{"formula": "hexagonal RbIBr₂", "sg": "#194", "xc": "LDA", "V/N [Å³ per atom]": 48.9}
{"formula": "tetragonal La₄Pb₃GeO₄", "sg": "#107", "case": "fixed La₄SnPb₃O₄ cell", "xc": "r²SCAN", "remark": "doubtful", "density of states within about 0.4 eV of the Fermi energy [states/eV per atom]": 0.316}
{"formula": "monoclinic Cs₄AuCuAs₂", "sg": "#12", "xc": "MS1", "enthalpy of formation [eV/atom]": -0.44}
{"formula": "monoclinic Na₂YSbTe₄", "sg": "#10", "xc": "PET-OMat-S (machine-learned potential)", "V/N [Å³ per atom]": 32.3}
{"formula": "CoNi3Si8", "sg": "Pm-3m", "case": "-1.5% uniaxial strain along [110]", "xc": "GFN1-xTB (tight binding)", "V/N [Å³ per atom]": 14.5}
{"formula": "trigonal Pt₃Au₂", "sg": "#164", "case": "+3% equibiaxial strain in (112̄0), other strain components zero", "xc": "mBEEF", "density of states within about 0.2 eV of the Fermi energy [states/eV per atom]": 0.879, "strain energy per atom [meV atom⁻¹]": 37.88, "average of the two in-plane principal stresses (tension taken as positive) [GPa]": 11.98}
{"formula": "trigonal Hf₂N", "sg": "#164", "xc": "HSEsol", "lowest zone-center optical phonon frequency (negative if imaginary) [1/cm]": 121.0}
{"formula": "orthorhombic CuGe₂P₃", "sg": "#44", "case": "fixed CuSi₂P₃ cell", "experimental value": "unstrained CuGe2P3 (phase not stated): band gap = 0.9 eV (298 K)", "xc": "LDA", "calculated energy gap [eV]": 0.00}
{"formula": "monoclinic RbTlCuAuI₄", "sg": "#5", "case": "+0.5% strain applied along the [100] axis", "xc": "r2SCAN+D3(BJ)", "calculated energy gap [eV]": 2.50}
{"formula": "monoclinic Ba₄Pt", "sg": "#10", "xc": "HSE", "calculated energy gap [eV]": 0.00}
{"formula": "tetragonal TiPtAl₅", "sg": "#123", "xc": "SevenNet-0 (machine-learned potential)", "Hill-averaged shear modulus G_H [GPa]": 19.01, "VRH-averaged elastic modulus E [GPa]": 53.91, "stiffness matrix element C11 [GPa]": 150.7, "stiffness matrix element C12 [GPa]": 72.45, "stiffness matrix element C13 [GPa]": 100.2, "stiffness matrix element C33 [GPa]": 137.9}
{"formula": "cubic Zn₃CdS₄", "sg": "#221", "xc": "GGA-PBEsol", "remark": "doubtful: the cell and its end members may not have kept one structure", "mixing enthalpy with respect to Fm3̄m CdS and Fm3̄m ZnS [meV atom⁻¹]": 46.53}
{"formula": "SrCu4P2", "sg": "R-3m", "xc": "GGA-PBEsol", "B_0 [GPa]": 101}
{"formula": "Ru2Ge3", "sg": "P-4c2", "case": "-1.5% biaxial strain in the (001) plane", "xc": "r²SCAN", "remark": "without LO-TO splitting", "maximum zone-center phonon frequency (no LO-TO splitting) [1/cm]": 333}
{"formula": "Hf3S3Se2Te", "sg": "R3", "xc": "rVV10", "B_0 [GPa]": 35}
{"formula": "Hf3S2Se3Te", "sg": "P3m1", "xc": "LDA (VWN)", "density of states within about 0.2 eV of the Fermi energy [states/eV per atom]": 0.188}
{"formula": "Pt2AuCu5", "sg": "I4/mmm", "xc": "r2SCAN+SOC", "V/N [Å³ per atom]": 13.3}
{"formula": "KC", "sg": "Immm", "xc": "GGA-PBEsol", "enthalpy of formation [eV/atom]": 0.30}
{"formula": "cubic Pd₃Zn", "sg": "#221", "case": "+1.5% equibiaxial strain in (001), other strain components zero", "xc": "HSE", "density of states within about 0.2 eV of the Fermi energy [states/eV per atom]": 0.767, "mean magnitude of the group velocity on the Fermi surface [10⁵ m/s]": 4.409, "strain energy per atom [meV atom⁻¹]": 5.914, "average of the two in-plane principal stresses (tension taken as positive) [GPa]": 4.065}
{"formula": "tetragonal TiRh₂Ga", "sg": "#139", "xc": "HSE", "stiffness matrix element C13 [GPa]": 175.6, "stiffness matrix element C33 [GPa]": 321.6, "stiffness matrix element C44 [GPa]": 114.4, "Poisson's ratio ν_H in the Hill approximation": 0.297, "longitudinal acoustic velocity (polycrystalline average) [km/s]": 6.135, "speed of sound (shear waves, polycrystal) [km/s]": 3.297}
{"formula": "tetragonal Ge₃Si₅", "sg": "#121", "xc": "HSE", "calculated minimum vertical band gap [eV]": 1.171}
{"formula": "rhombohedral MgInAlO₄", "sg": "#160", "xc": "MS0", "calculated minimum vertical band gap [eV]": 3.442}
{"formula": "tetragonal Rb₆Au₄BrCl", "sg": "#139", "xc": "r²SCAN", "V/N [Å³ per atom]": 34.0}
{"formula": "monoclinic TaSnS₂Se₂", "sg": "#12", "xc": "EV93", "density of states within about 0.4 eV of the Fermi energy [states/eV per atom]": 0.308}
{"formula": "ilmenite-type ZnGeO₃", "sg": "#148", "case": "-1.2% (0001) biaxial strain", "xc": "GGA-PBEsol", "remark": "without LO-TO splitting", "maximum zone-center phonon frequency (no LO-TO splitting) [1/cm]": 690}
{"formula": "Ba3CaS4", "sg": "Cmmm", "xc": "PET-OMAD-S (machine-learned potential)", "lowest zone-center optical phonon frequency (negative if imaginary) [1/cm]": 60.43, "mean phonon thermal conductivity κ_ph at a temperature of 300 K [W m⁻¹ K⁻¹]": 2.933, "isotropic average of the lattice thermal conductivity tensor at 300 K in the absence of isotopic disorder [W m⁻¹ K⁻¹]": 2.942}
{"formula": "In2S", "sg": "Cmcm", "case": "-1.5% biaxial strain in the (001) plane", "xc": "r2SCAN+D4+SOC", "calculated energy gap [eV]": 0.00}
{"formula": "tetragonal Nb₃Mo₂Pd", "sg": "#123", "xc": "r²SCAN", "cell parameter a [Å]": 3.244, "lattice parameter c [Å]": 9.528, "crystal density [g/cm³]": 9.553, "average nearest-neighbor distance [Å]": 2.759}
{"formula": "monoclinic LuHOSe", "sg": "#11", "xc": "GGA-PBEsol", "lowest zone-center optical phonon frequency (negative if imaginary) [1/cm]": 69.89, "average ε_∞": 5.816, "long-wavelength refractive index n_∞ averaged over polarisation directions": 2.412}
{"formula": "orthorhombic MgCd₃S₂Te₂", "sg": "#42", "xc": "GGA-PBEsol", "remark": "doubtful", "average ε_∞": 6.987, "long-wavelength refractive index n_∞ averaged over polarisation directions": 2.643}
{"formula": "monoclinic In₂SnBi₂", "sg": "#12", "case": "-1% (100) biaxial strain", "xc": "r²SCAN", "remark": "doubtful", "density of states within about 0.2 eV of the Fermi energy [states/eV per atom]": 0.430, "strain energy per atom [meV atom⁻¹]": 1.222}
{"formula": "monoclinic InGa₃As₄", "sg": "#6", "xc": "HSE", "V/N [Å³ per atom]": 24.3}